DFT results

Bi1 K1 O12 P4 [P21] / r2SCAN with spin–orbit coupling / valence spin splitting 6 meV / conduction spin splitting 200 meV / conduction spin splitting coefficient α 0.83 eV Å
In2GeF6 [Fm-3m] / r2SCAN with spin–orbit coupling / valence spin splitting 0.00 meV / valence spin splitting coefficient α 0.00 eV Å / conduction spin splitting 0.00 meV / conduction spin splitting coefficient α 0.00 eV Å
Ca1 O4 Se1 [P21/c] / r2SCAN with spin–orbit coupling / valence spin splitting 0.00 meV / valence spin splitting coefficient α 0.00 eV Å / conduction spin splitting 0.00 meV / conduction spin splitting coefficient α 0.00 eV Å
Br6 K1 Pd1 Tl1 [C2] / r2SCAN with spin–orbit coupling / valence spin splitting 8 meV / valence spin splitting coefficient α 0.07 eV Å / conduction spin splitting 0.00 meV / conduction spin splitting coefficient α 0.05 eV Å
B1 H4 N1 O8 P2 Zn1 [P-1] / r2SCAN with spin–orbit coupling / valence spin splitting 0.00 meV / valence spin splitting coefficient α 0.00 eV Å / conduction spin splitting 0.00 meV / conduction spin splitting coefficient α 0.00 eV Å
Cl1 H1 S1 Tl2 [P21/m] / r2SCAN with spin–orbit coupling / valence spin splitting 0.00 meV / valence spin splitting coefficient α 0.00 eV Å / conduction spin splitting 0.00 meV / conduction spin splitting coefficient α 0.00 eV Å
C14H18Br2N2S2 [P-1] / r2SCAN with spin–orbit coupling / valence spin splitting 0.00 meV / valence spin splitting coefficient α 0.00 eV Å / conduction spin splitting 0.00 meV / conduction spin splitting coefficient α 0.00 eV Å
H6 Li2 Ru1 [Immm] / r2SCAN with spin–orbit coupling / valence spin splitting 0.00 meV / valence spin splitting coefficient α 0.00 eV Å / conduction spin splitting 0.00 meV / conduction spin splitting coefficient α 0.00 eV Å
Li1 Pa1 S3 [C2/m] / r2SCAN with spin–orbit coupling / valence spin splitting 0.00 meV / valence spin splitting coefficient α 0.00 eV Å / conduction spin splitting 0.00 meV / conduction spin splitting coefficient α 0.00 eV Å
La2CuScS5 [Cmc21] / r2SCAN with spin–orbit coupling / valence spin splitting 0.00 meV / valence spin splitting coefficient α 0.06 eV Å / conduction spin splitting 0.00 meV
C19H20Ru [P-1] / r2SCAN with spin–orbit coupling / valence spin splitting 0.00 meV / valence spin splitting coefficient α 0.00 eV Å / conduction spin splitting 0.00 meV / conduction spin splitting coefficient α 0.00 eV Å
Bi1 Rb1 S2 [R3m] / r2SCAN with spin–orbit coupling / valence spin splitting 14 meV / conduction spin splitting 0.00 meV
C22H14Br2F4N6O2Zn [C2] / r2SCAN with spin–orbit coupling / valence spin splitting 6 meV / conduction spin splitting 0.00 meV
Cd1 Cl1 Sb1 [Ima2] / r2SCAN with spin–orbit coupling / valence spin splitting 25 meV / valence spin splitting coefficient α 0.30 eV Å / conduction spin splitting 65 meV
C11H11Cl4N3OPd [P-1] / r2SCAN with spin–orbit coupling / valence spin splitting 0.00 meV / valence spin splitting coefficient α 0.00 eV Å / conduction spin splitting 0.00 meV / conduction spin splitting coefficient α 0.00 eV Å
Br6 Ce1 Li2 [P-31c] / r2SCAN with spin–orbit coupling / valence spin splitting 0.00 meV / valence spin splitting coefficient α 0.00 eV Å / conduction spin splitting 0.00 meV / conduction spin splitting coefficient α 0.00 eV Å